DFT results

Task: estimate the r2SCAN+rVV10 with HSE06 band edges result for trigonal SrMg2Bi2(0001)/tetragonal CoF2(101).
Answer: VBO (SrMg2Bi2 − CoF2) 3.41 eV and CBO (SrMg2Bi2 − CoF2) -0.995 eV

Task: estimate the r2SCAN+rVV10 with HSE06 band edges result for orthorhombic Sb2S3(100)/cubic CaF2(110).
Answer: VBO (Sb2S3 − CaF2) 3.65 eV and CBO (Sb2S3 − CaF2) -4.06 eV

Task: estimate the r2SCAN+rVV10 with HSE06 band edges result for orthorhombic BaCu2S2(001)/tetragonal BaTiO3(210).
Answer: VBO (BaCu2S2 − BaTiO3) 2.43 eV and CBO (BaCu2S2 − BaTiO3) 1.18 eV

Q: What does r2SCAN+rVV10 with HSE06 band edges give for Pca21 HfO2(100) on I4/mmm Ba4As2O(001)?
A: The VBO (HfO2 − Ba4As2O) is -3.64 eV and the CBO (HfO2 − Ba4As2O) is 1.26 eV.

Task: estimate the r2SCAN+rVV10 with HSE06 band edges result for tetragonal AlGaAs2(100) [zincblende (110)]/monoclinic ScAl3N4(010) [wurtzite (11-20)].
Answer: VBO (AlGaAs2 − ScAl3N4) 1.93 eV and CBO (AlGaAs2 − ScAl3N4) -1.36 eV

Task: estimate the r2SCAN+rVV10 with HSE06 band edges result for F-43m GaP(110) on Pm-3m BaZrO3(100).
Answer: VBO (GaP − BaZrO3) 2.06 eV and CBO (GaP − BaZrO3) -0.411 eV

Task: estimate the r2SCAN+rVV10 with HSE06 band edges result for orthorhombic ScAlN2(100) [wurtzite (11-20)]/orthorhombic BaZnF4(110), coincidence cell 2.
Answer: VBO (ScAlN2 − BaZnF4) 3.33 eV and CBO (ScAlN2 − BaZnF4) 0.370 eV

Q: What does r2SCAN+rVV10 with HSE06 band edges give for cubic FeSi(110)/hexagonal BN(0001)?
A: The VBO (FeSi − BN) is 1.20 eV and the CBO (FeSi − BN) is -2.86 eV.

In the lab, the interface of PbS with PbTe shows a valence band offset of 0.32 eV (PbS's edge is the higher, film, superlattice, derived from fitted carrier densities, magnetic-field-dependent Hall effect).
Task: estimate the r2SCAN+rVV10 with HSE06 band edges result for cubic PbS(100)/cubic PbTe(100).
Answer: VBO (PbS − PbTe) 0.245 eV and CBO (PbS − PbTe) 0.303 eV

Task: estimate the r2SCAN+rVV10 with HSE06 band edges result for orthorhombic ThSe2(001)/cubic GaAs(111)A, coincidence cell 2.
Answer: VBO (ThSe2 − GaAs) -0.511 eV and CBO (ThSe2 − GaAs) -0.766 eV

Q: What does r2SCAN+rVV10 with HSE06 band edges give for tetragonal WO3(001)/trigonal BaMg2As2(0001)?
A: The VBO (WO3 − BaMg2As2) is -2.40 eV and the CBO (WO3 − BaMg2As2) is -2.31 eV.

Q: What does r2SCAN+rVV10 with HSE06 band edges give for cubic ZnTe(110)/cubic ZrO2(110), coincidence cell 2?
A: The VBO (ZnTe − ZrO2) is 2.47 eV and the CBO (ZnTe − ZrO2) is -0.493 eV.

Task: estimate the r2SCAN+rVV10 with HSE06 band edges result for orthorhombic Sr3SiO(100)/SiO2(100) (P41212).
Answer: VBO (Sr3SiO − SiO2) 5.50 eV and CBO (Sr3SiO − SiO2) -1.37 eV

Task: estimate the r2SCAN+rVV10 with HSE06 band edges result for orthorhombic InBr(111)/hexagonal MoTe2(0001).
Answer: VBO (InBr − MoTe2) 0.492 eV and CBO (InBr − MoTe2) 0.589 eV

Task: estimate the r2SCAN+rVV10 with HSE06 band edges result for monoclinic Ag2ZnSiO4(010)/orthorhombic RuSb2(010).
Answer: VBO (Ag2ZnSiO4 − RuSb2) -1.44 eV and CBO (Ag2ZnSiO4 − RuSb2) 0.214 eV

Task: estimate the r2SCAN+rVV10 with HSE06 band edges result for cubic AlAs(100)/tetragonal MgF2(100).
Answer: VBO (AlAs − MgF2) 6.18 eV and CBO (AlAs − MgF2) -1.47 eV

Q: What does r2SCAN+rVV10 with HSE06 band edges give for cubic MgSe(100)/tetragonal BaWO4(112), coincidence cell 2?
A: The VBO (MgSe − BaWO4) is 3.35 eV and the CBO (MgSe − BaWO4) is -0.326 eV.

Task: estimate the r2SCAN+rVV10 with HSE06 band edges result for F-43m CdSe(110) on I41/amd ZrSiO4(100).
Answer: VBO (CdSe − ZrSiO4) 2.79 eV and CBO (CdSe − ZrSiO4) -2.31 eV

Q: What does r2SCAN+rVV10 with HSE06 band edges give for TiO2(101) (I41/amd)/orthorhombic SrCO3(001)?
A: The VBO (TiO2 − SrCO3) is -0.757 eV and the CBO (TiO2 − SrCO3) is -3.57 eV.

Q: What does r2SCAN+rVV10 with HSE06 band edges give for orthorhombic Si2N2O(100)/hexagonal InN(10-10)?
A: The VBO (Si2N2O − InN) is -1.51 eV and the CBO (Si2N2O − InN) is 4.46 eV.

Task: estimate the r2SCAN+rVV10 with HSE06 band edges result for hexagonal WS2(0001)/hexagonal BeO(0001)A.
Answer: VBO (WS2 − BeO) 2.01 eV and CBO (WS2 − BeO) -6.08 eV

Task: estimate the r2SCAN+rVV10 with HSE06 band edges result for orthorhombic RuGa2(001)/monoclinic BaO2H2(10-1).
Answer: VBO (RuGa2 − BaO2H2) 4.04 eV and CBO (RuGa2 − BaO2H2) -1.84 eV

Q: What does r2SCAN+rVV10 with HSE06 band edges give for monoclinic VS4(010)/monoclinic HfSe3(001)?
A: The VBO (VS4 − HfSe3) is -0.131 eV and the CBO (VS4 − HfSe3) is 0.601 eV.

Q: What does r2SCAN+rVV10 with HSE06 band edges give for P-3m1 PtS2(0001) on R-3 MgPdF6(0001)?
A: The VBO (PtS2 − MgPdF6) is 3.33 eV and the CBO (PtS2 − MgPdF6) is 0.294 eV.

Task: estimate the r2SCAN+rVV10 with HSE06 band edges result for tetragonal ZnP2(001)/orthorhombic LiC(101), coincidence cell 2.
Answer: VBO (ZnP2 − LiC) 2.63 eV and CBO (ZnP2 − LiC) 0.114 eV

Task: estimate the r2SCAN+rVV10 with HSE06 band edges result for cubic TlBr(110)/monoclinic Al2O3(100), coincidence cell 2.
Answer: VBO (TlBr − Al2O3) 2.04 eV and CBO (TlBr − Al2O3) -2.75 eV

Q: What does r2SCAN+rVV10 with HSE06 band edges give for monoclinic Ba3As14(010)/rhombohedral B(11-20)?
A: The VBO (Ba3As14 − B) is -0.706 eV and the CBO (Ba3As14 − B) is -1.00 eV.

Task: estimate the r2SCAN+rVV10 with HSE06 band edges result for orthorhombic LaOS(201)/cubic Si(110).
Answer: VBO (LaOS − Si) -0.365 eV and CBO (LaOS − Si) 1.03 eV

Task: estimate the r2SCAN+rVV10 with HSE06 band edges result for cubic BaO(100)/cubic GaSb(100).
Answer: VBO (BaO − GaSb) -2.85 eV and CBO (BaO − GaSb) -0.238 eV

Task: estimate the r2SCAN+rVV10 with HSE06 band edges result for tetragonal Bi2O2Te(103)/cubic AlSb(110).
Answer: VBO (Bi2O2Te − AlSb) -0.0934 eV and CBO (Bi2O2Te − AlSb) -1.45 eV

Q: What does r2SCAN+rVV10 with HSE06 band edges give for rhombohedral KLaS2(10-14)/rhombohedral KNdS2(10-14) (remark: 4f levels left out)?
A: The VBO (KLaS2 − KNdS2) is -0.162 eV and the CBO (KLaS2 − KNdS2) is 0.211 eV.

Q: What does r2SCAN+rVV10 with HSE06 band edges give for trigonal SrMg2Sb2(0001)/rhombohedral YI3(0001)?
A: The VBO (SrMg2Sb2 − YI3) is 2.54 eV and the CBO (SrMg2Sb2 − YI3) is 0.457 eV.